At the r²SCAN+rVV10 level, CdZnTeSe (space group R3m) (evaluated at temperature T = 300 K) shows a frequency at 50% cumulative lattice thermal conductivity of 31 cm⁻¹ and a frequency at 90% cumulative lattice thermal conductivity of 72 cm⁻¹.
According to r²SCAN+rVV10 and r²SCAN, PNF2 (space group Cmc21) has an elastic stiffness constant C44 of 13.6 GPa, an elastic stiffness constant C55 of 2.5 GPa and an elastic stiffness constant C66 of 2.4 GPa.
According to r²SCAN+rVV10, Cu2CrS4 (space group P-42m) (evaluated at temperature T = 300 K) has an a-axis phonon thermal conductivity κ_ph of 12 W m⁻¹ K⁻¹, a lattice thermal conductivity along the b axis of 12 W m⁻¹ K⁻¹ and a lattice thermal conductivity along [001] of 1.9 W m⁻¹ K⁻¹.
At the HSE06 with spin–orbit coupling level, hole-type charge carriers in Pb4Zr3TiO12 (PZT 75/25) (space group P1) shows a (S²σ/τ)_max at T = 300 K of 13 ×10¹⁰ W/(m K² s), a (S²σ/τ)_max at T = 600 K of 29 ×10¹⁰ W/(m K² s) and a (S²σ/τ)_max at T = 900 K of 37 ×10¹⁰ W/(m K² s).